Simulation summary

r2SCAN+rVV10 gives Mg<sub>2</sub>CoSe<sub>3</sub> [Imm2, no. 44] a ΔE<sub>f</sub> of -1.1 eV/atom.